compound & symmetry & system & theory & remark & result \\
\hline
gas-phase dissociative ionization e⁻ + SnMe2Et → SnMe2⁺ + C2H5 + 2 e⁻ & - & - & PBE0-D3(BJ)//ωB97X-D3(BJ) & not checked against measurements & reaction threshold energy from thermochemistry at 0 K 9.05 eV \\
gaseous SiCpCl3 & - & name: trichloro(cyclopentadienyl)silane & PBE0-D3(BJ)//ωB97X-D3(BJ) & not checked against measurements & vertical ionization potential 8.67 eV; adiabatic ionization potential 8.31 eV; EA_adiab 0.51 eV; anion vertical detachment energy 2.57 eV \\
VAl10 & Fd-3m & - & optB88-vdW//rev-vdW-DF2 & not checked against measurements & Gibbs energy of formation, harmonic approximation, 200 °C -0.105 eV atom⁻¹; Gibbs energy of formation, harmonic approximation, 300 °C -0.103 eV atom⁻¹; Gibbs energy of formation, harmonic approximation, 400 °C -0.100 eV atom⁻¹ \\
SiCl$_4$ adsorbed on Ge(100)-(2×1) with one OH and one H per dimer, all OH on the same side of the row & - & coverage 0.78 per nm², intact & r²SCAN+rVV10 & at best metastable, as a reacted form is lower in r2SCAN+rVV10 & surface preparation energy (distortion to the adsorption geometry) 0.63 eV; E$_{def}$(adsorbate) 2.67 eV; adsorbate-slab interaction energy, excluding deformation energies -3.81 eV; ΔE$_c$,nl on adsorption (nonlocal dispersion term) -0.43 eV; zero-point vibrational energy difference upon adsorption 0.02 eV; highest harmonic wavenumber of the adsorbate 708 cm⁻¹ \\
Sn-substituted Hf$_{0.5}$Zr$_{0.5}$O$_2$ (monoclinic, P21/c) with a Sn cation fraction of 6.25% & - & clamped to the polar phase's (001) plane at +2% biaxial strain, in its own lowest orientation, one quasi-random Hf15Zr15Sn2O64 cell & r²SCAN+rVV10 & - & mean Bader charge on Sn atoms 2.61 e; mean Bader charge on Hf atoms 2.72 e; mean Bader charge on Zr atoms 2.69 e; mean Bader charge on O atoms -1.35 e \\
InGaZnO$_4$ (amorphous, quench rate = 3 K/ps) & - & Zn atom (bonded to 4 O; 3.59 Å from the defect) at an O vacancy holding two H (charge +2; as one H on metal and a hydroxyl; the missing O was bonded to 3 Ga; nearest metals Ga at 1.6 Å, Ga at 2.1 Å, Ga at 2.7 Å, Ga at 2.9 Å and In at 3.4 Å) & DFT-r2SCAN & not checked against measurements; a learned potential made the glass; includes a lasting rearrangement of the glass; without the cell's charged background, about 0.2 eV higher per unit of positive charge; with the core hole its sign may differ & initial-state Zn 1s binding energy relative to the average for zinc in the defect-free film -0.16 eV; defect-induced initial-state shift in the Zn 1s binding energy of the same atom 0.02 eV \\
polar Pca2₁ phase of ZrO$_2$ with 3.12 cat.% Ge & - & stress-free, one quasi-random Zr31GeO64 cell, single domain, axis 1 the long one and 3 along the polarization as counted from fluorite & DFT-PBEsol & not checked against measurements & piezoelectric modulus d$_{33}$ -2.4 pm/V; piezoelectric modulus d$_{31}$ -3.5 pm/V; piezoelectric modulus d$_{32}$ -3.1 pm/V; piezoelectric modulus d$_{15}$ -4.0 pm/V; piezoelectric modulus d$_{24}$ 11.1 pm/V; d33,f piezo coefficient of a clamped thin film (c-axis direction) -4.46 pm/V \\
elementary step CCHCHO* + * → CCHCO* + H* on Ir(111) & - & - & RPBE//rev-vdW-DF2 & - & energy barrier for the surface reaction from the adsorbed initial state 0.56 eV \\
α-quartz SiO$_2$(0001) slab with a geminal hydroxyl coverage of 9.7 OH/nm² & - & ordered monolayer of the aminosilane C14H16F17NSi (O-H* + R-SiMe2(NMe2) → O-SiMe2R* + HNMe2, R = 1H,1H,2H,2H-perfluorodecyl) & rev-vdW-DF2 & not checked against measurements; a small difference, which magnifies errors & incremental reaction energy per added molecule (1.95 → 2.44 nm⁻², negative if exothermic) -0.7 eV; incremental reaction energy per added molecule (2.44 → 3.25 nm⁻², negative if exothermic) 2.6 eV \\
Y substituting for Ta in amorphous Ru$_{50}$Ta$_{50}$ & - & mean over sites & PBEsol on r²SCAN geometries & not checked against measurements; a learned potential made the glass; only 2 sites gave a value & E$_{sub}$ (vs. bulk Y and bulk Ta) 0.74 eV \\
Si(100)-(2×1):Cl with one Cl on each dimer atom & - & etch step (*Si)2(*SiCl)Si• + IF5(g) → (*Si)2(*SiCl)SiF + IF4(g) (the dangling bond taking F from IF5), 1.18 nm² cell & HSE06-D3(BJ)//r²SCAN+rVV10 & not checked against measurements & adsorption energy before reaction (negative if bound) -0.30 eV; reaction energy from the separated reactants to the separated products -1.72 eV \\
rutile TiO2 with 2 Al for Ti and 1 O vacancy in 8 formula units & - & lowest arrangement found, (001) film at +2% biaxial strain, space group Cm, the ideal rutile cell's axes a ≤ b & DFT-PBEsol & not checked against measurements; undoped rutile TiO2 comes out much too soft; includes local shifts around the defects & mean Ti polar displacement along the a axis 0.056 Å; mean Ti polar displacement along the b axis 0.056 Å; mean Ti polar displacement along the c axis 0.043 Å \\